Simulation summary

Calculations on SrGa2Sb2 (R-3m, #166) with r2SCAN+rVV10 yield a N(EF) with SOC of 0.017 per eV per atom.
Calculations on Sr2Au3Sn4Bi (P-4m2, #115) with r²SCAN yield a N(EF) with SOC of 0.35 per eV per atom.
With r²SCAN, we obtain for C14 WFe2 a N(EF) with SOC of 0.68 per eV per atom and a cohesive energy per atom with spin-orbit coupling (SOC) of 5.46 eV atom⁻¹.
Calculations on Hf2CTe (P63/mmc, #194) with r²SCAN yield a N(EF) with SOC of 0.18 per eV per atom.
With r²SCAN, we obtain for Ti3Ir3Ge2Si (P-62m, #189) a N(EF) with SOC of 0.74 per eV per atom.
Calculations on TiNbTe4 (P2/m, #10) with r2SCAN+rVV10 yield a N(EF) with SOC of 0.58 per eV per atom.
With r²SCAN, we obtain for TaIrZn (Cmcm, #63) a N(EF) with SOC of 0.38 per eV per atom and a cohesive energy per atom with spin-orbit coupling (SOC) of 5.64 eV atom⁻¹.
Calculations on BaAu4Al8Si (P4mm, #99) with r²SCAN yield a N(EF) with SOC of 0.25 per eV per atom.
With r²SCAN, we obtain for Hf2PdPt3 (Pmc21, #26) a N(EF) with SOC of 0.26 per eV per atom.
Calculations on MnFe2Ir (I4/mmm, #139) with r²SCAN yield a N(EF) with SOC of 0.50 per eV per atom and a cohesive energy per atom with spin-orbit coupling (SOC) of 4.87 eV atom⁻¹.
With r²SCAN, we obtain for V5Ru6Pt (Immm, #71) a N(EF) with SOC of 0.75 per eV per atom and a cohesive energy per atom with spin-orbit coupling (SOC) of 5.70 eV atom⁻¹.
Calculations on TaWNi6 (Pmm2) with r²SCAN yield a N(EF) with SOC of 0.54 per eV per atom and a cohesive energy per atom with spin-orbit coupling (SOC) of 5.52 eV atom⁻¹.
Calculations on Zr3NiPtAuAl3 (P-6) with r²SCAN yield a N(EF) with SOC of 0.39 per eV per atom.
Calculations on La3Pt5Si (Imma, #74) with r²SCAN yield a N(EF) with SOC of 0.49 per eV per atom and a cohesive energy per atom with spin-orbit coupling (SOC) of 5.82 eV atom⁻¹.
Calculations on Pd6AuAl2 (C2/m, #12) with r²SCAN yield a N(EF) with SOC of 0.34 per eV per atom.
Calculations on Hf5ZrCo6 (Immm, #71) with r²SCAN yield a N(EF) with SOC of 0.39 per eV per atom and a cohesive energy per atom with spin-orbit coupling (SOC) of 5.69 eV atom⁻¹.
Calculations on Pt3Zn (Cmmm, #65) with r²SCAN yield a N(EF) with SOC of 0.69 per eV per atom and a cohesive energy per atom with spin-orbit coupling (SOC) of 4.57 eV atom⁻¹.
With r²SCAN, we obtain for Ni5Pt2Si3 (Cmc21) a N(EF) with SOC of 0.51 per eV per atom and a cohesive energy per atom with spin-orbit coupling (SOC) of 5.18 eV atom⁻¹.
With r²SCAN, we obtain for Sr4AuIn (Pnma) a N(EF) with SOC of 0.71 per eV per atom.
With r²SCAN, we obtain for IrGa2 (Cmcm, #63) a N(EF) with SOC of 0.18 per eV per atom.
With r²SCAN, we obtain for Pd9PtSn2 (P4/mmm, #123) a N(EF) with SOC of 0.66 per eV per atom.
Calculations on CaV2Ir2 (I4/mmm) with r²SCAN yield a N(EF) with SOC of 0.61 per eV per atom and a cohesive energy per atom with spin-orbit coupling (SOC) of 5.33 eV atom⁻¹.
Calculations on LiSmSn2 (Cmcm) with r²SCAN yield a N(EF) with SOC of 0.26 per eV per atom.
Calculations on ScZr2Ir2 (Cmcm, #63) with r²SCAN yield a N(EF) with SOC of 0.46 per eV per atom and a cohesive energy per atom with spin-orbit coupling (SOC) of 6.39 eV atom⁻¹.